Calculations on SrCaI2Br2 (C2/m) with r2SCAN+rVV10 yield a hole density of states mass of 1.2 m_e, an effective density of valence states at 300 K of 3.4e+19 per cm³ and a distance to the next valence band of 0.24 eV.
Calculations on Br₆SnZr (C2/m, No. 12) with r2SCAN+rVV10 yield a hole density of states mass of 1.8 m_e, an effective density of valence states at 300 K of 6e+19 per cm³ and a distance to the next valence band of 0.98 eV.
With r2SCAN+rVV10, we obtain for AsO₄P (Pnma, No. 62) a hole density of states mass of 6.4 m_e, an effective density of valence states at 300 K of 4.1e+20 per cm³ and a distance to the next valence band of 0.00 eV.
With r2SCAN+rVV10, we obtain for BiClHgO₂ (P2₁/m, No. 11) a hole density of states mass of 9.6 m_e, an effective density of valence states at 300 K of 7.5e+20 per cm³ and a distance to the next valence band of 0.00 eV.
With r2SCAN+rVV10, we obtain for O₄PuRb₅ (P1̄, No. 2) a hole density of states mass of 9.8 m_e, an effective density of valence states at 300 K of 7.7e+20 per cm³ and a distance to the next valence band of its spin of 0.00 eV.
With r2SCAN+rVV10, we obtain for ClHgLiO (Pmma, No. 51) a hole density of states mass of 1.8 m_e, an effective density of valence states at 300 K of 6.3e+19 per cm³ and a distance to the next valence band of 0.23 eV.
With r2SCAN+rVV10, we obtain for HoSe₄U (C2/m, No. 12) a hole density of states mass of 1.9 m_e, an effective density of valence states at 300 K of 6.5e+19 per cm³ and a distance to the next valence band of its spin of 0.08 eV.
With r2SCAN+rVV10, we obtain for AsCuS₂ (Pnma, No. 62) a hole density of states mass of 2.0 m_e, an effective density of valence states at 300 K of 7.3e+19 per cm³ and a distance to the next valence band of 0.00 eV.
Calculations on CCuN₂ (Cmcm, No. 63) with r²SCAN yield a hole density of states mass of 2.4 m_e, an effective density of valence states at 300 K of 9.6e+19 per cm³ and a distance to the next valence band of its spin of 0.00 eV.
With r2SCAN+U+rVV10, we obtain for Cl₄MnNa (C2/c, No. 15) a hole density of states mass of 5.6 m_e, an effective density of valence states at 300 K of 3.3e+20 per cm³ and a distance to the next valence band of its spin of 0.01 eV.
Calculations on dehydroxylated pyrophyllite (Al₂O₁₁Si₄) with r2SCAN+rVV10 yield a hole density of states mass of 6.7 m_e, an effective density of valence states at 300 K of 4.4e+20 per cm³ and a distance to the next valence band of 0.61 eV.
Calculations on InPS₄ (C2/m, No. 12) with r2SCAN+rVV10 yield a hole density of states mass of 3.7 m_e, an effective density of valence states at 300 K of 1.8e+20 per cm³ and a distance to the next valence band of 0.11 eV.
With r2SCAN+rVV10, we obtain for SSn (Cmc2₁, No. 36) a hole density of states mass of 0.65 m_e, an effective density of valence states at 300 K of 1.3e+19 per cm³ and a distance to the next valence band of 0.61 eV.
With r2SCAN+rVV10, we obtain for C₂H₆ClCuSe (P2₁/c, No. 14) a hole density of states mass of 14 m_e, an effective density of valence states at 300 K of 1.3e+21 per cm³ and a distance to the next valence band of 0.00 eV.
With r2SCAN+rVV10, we obtain for CdCl₂FTl (P2₁/m, No. 11) a hole density of states mass of 6.3 m_e, an effective density of valence states at 300 K of 4e+20 per cm³ and a distance to the next valence band of 0.00 eV.
Calculations on AsPSb₂ (Cm, No. 8) with r2SCAN+rVV10 yield a hole density of states mass of 0.71 m_e, an effective density of valence states at 300 K of 1.5e+19 per cm³ and a distance to the next valence band of 0.84 eV.
With r2SCAN+rVV10, we obtain for GdITe (Pmmn, No. 59) a hole density of states mass of 1.4 m_e, an effective density of valence states at 300 K of 4.1e+19 per cm³ and a distance to the next valence band of its spin of 0.09 eV.
Calculations on Cl₄OOsTl (C2/m, No. 12) with r2SCAN+rVV10 yield a hole density of states mass of 1.1 m_e, an effective density of valence states at 300 K of 3e+19 per cm³ and a distance to the next valence band of its spin of 0.06 eV.
With r2SCAN+rVV10, we obtain for AlH5 (P2/m) a hole density of states mass of 3.1 m_e, an effective density of valence states at 300 K of 1.4e+20 per cm³ and a distance to the next valence band of 2.08 eV.
Calculations on ClFORu (Imm2, No. 44) with r2SCAN+rVV10 yield a hole density of states mass of 6.9 m_e, an effective density of valence states at 300 K of 4.5e+20 per cm³ and a distance to the next valence band of its spin of 0.01 eV.
Calculations on CuC₃N₇H₄ (P1̄, No. 2) with r2SCAN+rVV10 yield a hole density of states mass of 4.5 m_e, an effective density of valence states at 300 K of 2.4e+20 per cm³ and a distance to the next valence band of its spin of 0.03 eV.
Calculations on Bi₂IInS₄ (C2/m, No. 12) with r2SCAN+rVV10 yield a hole density of states mass of 2.4 m_e, an effective density of valence states at 300 K of 9.3e+19 per cm³ and a distance to the next valence band of 0.09 eV.
With r2SCAN+U+rVV10, we obtain for Mn₂O₆Ti (C2/m, No. 12) a hole density of states mass of 10 m_e, an effective density of valence states at 300 K of 7.9e+20 per cm³ and a distance to the next valence band of its spin of 0.01 eV.
Calculations on O₈Pb₂Ti₃ (C2/m, No. 12) with r2SCAN+rVV10 yield a hole density of states mass of 0.80 m_e, an effective density of valence states at 300 K of 1.8e+19 per cm³ and a distance to the next valence band of 0.86 eV.
With r2SCAN+rVV10, we obtain for TiGeTe4 (Cmc21) a hole density of states mass of 0.67 m_e, an effective density of valence states at 300 K of 1.4e+19 per cm³ and a distance to the next valence band of 0.08 eV.
With r2SCAN+rVV10, we obtain for AlFr₂LiP₂ (Ibam, No. 72) a hole density of states mass of 5.1 m_e, an effective density of valence states at 300 K of 2.9e+20 per cm³ and a distance to the next valence band of 0.32 eV.
Calculations on CdO₆Te₂Tl₂ (C2/m, No. 12) with r2SCAN+rVV10 yield a hole density of states mass of 2.8 m_e, an effective density of valence states at 300 K of 1.2e+20 per cm³ and a distance to the next valence band of 0.39 eV.
Calculations on Co₅CrO₁₂ (P1̄, No. 2) with r2SCAN+U+rVV10 yield a hole density of states mass of 7.3 m_e, an effective density of valence states at 300 K of 5e+20 per cm³ and a distance to the next valence band of its spin of 0.11 eV.
With r2SCAN+rVV10, we obtain for Br₂Te₂Zr (C2/m, No. 12) a hole density of states mass of 2.8 m_e, an effective density of valence states at 300 K of 1.2e+20 per cm³ and a distance to the next valence band of 0.59 eV.
Calculations on NbMoS4 (Pm) with r2SCAN+rVV10 yield a hole density of states mass of 4.7 m_e, an effective density of valence states at 300 K of 2.6e+20 per cm³ and a distance to the next valence band of its spin of 0.07 eV.
With r2SCAN+rVV10, we obtain for C12H12ClCuN4O4S4 (P-1) a hole density of states mass of 9.7 m_e, an effective density of valence states at 300 K of 7.6e+20 per cm³ and a distance to the next valence band of 0.00 eV.
Calculations on AsMgRbS₃ (P2₁/m, No. 11) with r2SCAN+rVV10 yield a hole density of states mass of 4.2 m_e, an effective density of valence states at 300 K of 2.2e+20 per cm³ and a distance to the next valence band of 0.09 eV.